Simulation summary

Q: What does revPBE give for the PdAg3 (100) surface (I4/mmm) (6.2 Å thick) (remark: doubtful: it includes the strain energy of another functional's geometry)?
A: The surface energy σ is 0.82 J/m2.

Task: estimate the r²SCAN result for the disilver carbonate (001) surface (P21/m) (4.9 Å thick).
Answer: surface energy σ 0.51 J/m2

Q: What does AM05 give for the (010) surface of Ga3As2Sb (Imm2) (12.5 Å film) (remark: doubtful: it includes the strain energy of another functional's geometry)?
A: The surface energy σ is 0.62 J/m2.

Q: What does PBE+D4 give for the ordered Ga0.5Al0.5As (11-20) surface (P3m1) (10.0 Å thick) (remark: doubtful: it includes the strain energy of another functional's geometry)?
A: The surface energy σ is 0.82 J/m2.

Task: estimate the PET-OMAD-S (machine-learned potential) result for the rock-salt indium monophosphide (110) surface (7.8 Å thick).
Answer: surface energy σ 0.74 J/m2
Experiment gives InP (F-43m) a surface energy of 0.86 J/m² (single crystal, (110) face, indentation bend fracture).

Q: What does CHGNet 0.3.0 (machine-learned potential) give for the Al3P2As (010) surface (Imm2) (11.7 Å thick)?
A: The surface energy σ is 0.52 J/m2.

Q: What does PBE+rVV10L give for the CoFe (100) surface (Cmmm) (8.4 Å thick) (remark: doubtful: it includes the strain energy of another functional's geometry)?
A: The surface energy σ is 2.87 J/m2.

Q: What does PBE give for the MgPbO2 (100) surface (P4/nmm) (4.8 Å thick)?
A: The surface energy σ is 1.04 J/m2.

Task: estimate the TPSS result for the BeCdSSe (11-20) surface (R3m) (5.8 Å thick) (remark: doubtful: it includes the strain energy of another functional's geometry).
Answer: surface energy σ 0.31 J/m2

Q: What does LDA give for the BaBiO2Cl (100) surface (Cmcm) (5.8 Å thick)?
A: The surface energy σ is 0.88 J/m2.

Q: What does PBEsol give for the anti-CdI2-type ditantalum carbide (10-10) surface (13.4 Å thick)?
A: The surface energy σ is 3.96 J/m2.

Task: estimate the PBEsol result for the L12 Fe3Pt (111) surface (Pm-3m) (4.2 Å thick).
Answer: surface energy σ 2.25 J/m2

Task: estimate the PBEsol result for the MgAl2 (10-11) surface (P-3m1) (10.1 Å thick).
Answer: surface energy σ 0.81 J/m2

Q: What does PBE give for the SrZn2Si2 (010) surface (Imm2) (6.6 Å thick)?
A: The surface energy σ is 0.64 J/m2.

Q: What does PET-OMAD-S (machine-learned potential) give for the GaAl2Sb3 (100) surface (Imm2) (4.4 Å thick)?
A: The surface energy σ is 0.52 J/m2.

Q: What does r²SCAN give for the MoRuSi (110) surface (F-43m) (4.1 Å thick)?
A: The surface energy σ is 2.47 J/m2.

Q: What does PBE give for the cubic germanium(II) telluride (100) surface (18.0 Å thick) (remark: doubtful: it includes the strain energy of another functional's geometry)?
A: The surface energy σ is 0.11 J/m2.

Task: estimate the PBEsol result for the zirconium disulphide (010) surface (P21/c) (12.7 Å thick).
Answer: surface energy σ 1.06 J/m2

Q: What does PBEsol give for the tellurium-I (0001) surface (9.9 Å thick)?
A: The surface energy σ is 0.49 J/m2.

Task: estimate the r²SCAN result for the ordered Ta0.8Nb0.2C (100) surface (C2/m) (4.6 Å thick) (remark: doubtful: it includes the strain energy of another functional's geometry).
Answer: surface energy σ 3.66 J/m2

Q: What does rev-vdW-DF2 give for the In2CS (11-20) surface (R3m) (7.7 Å thick) (remark: doubtful: it includes the strain energy of another functional's geometry)?
A: The surface energy σ is 0.91 J/m2.

Q: What does PBEsol give for the Li4NiPdAs4 (100) surface (C2/m) (12.6 Å thick)?
A: The surface energy σ is 0.35 J/m2.

Task: estimate the r²SCAN result for the half-Heusler ScAuSn (110) surface (F-43m) (11.3 Å thick) (remark: doubtful: it includes the strain energy of another functional's geometry).
Answer: surface energy σ 1.43 J/m2

Q: What does optB88-vdW give for the sodium yttrium sulfide (11-20) surface (R-3m) (6.0 Å thick) (remark: doubtful: it includes the strain energy of another functional's geometry)?
A: The surface energy σ is 1.11 J/m2.